Computed values

With r²SCAN+rVV10, we obtain for an F atom (in ClF2; bonded to Cl, and to Hf of the surface) of reacted ClF3 (split into ClF2 (on Hf and O) and F (on Hf)) on OH-terminated m-HfO2(001) (7.6 bridging OH nm⁻²) (coverage 0.95 per nm²) (remark: other products may be lower) a bond length F-Cl of 1.96 Å, a bond length F-Hf (to the surface) of 2.16 Å and a height above the adsorbate-free surface's top heavy atom of 0.9 Å.

Calculations on an F atom (in a molecule with no bond to the surface; bonded to Cl; accepting 2 H bonds from O; one of 2 alike) of intact adsorbed ClF3 on hydroxylated α-Al2O3(0001) termination with 15.3 μ-OH/nm² (coverage 0.73 per nm²) with r²SCAN+rVV10 yield a bond length F-Cl of 1.81 Å, a shortest hydrogen-bond length from H to its acceptor (accepted from O) of 1.84 Å and a height above the adsorbate-free surface's top heavy atom of 2.3 Å.